compound	symmetry	method	result
NaSrCu2ScTiS6	P21	r2SCAN	density 3.79 g/cm³; energy above competing phases 19 meV/atom; cohesive energy 4.62 eV/atom
CuMgPS4	I-4	HSE06	calculated band gap 3.28 eV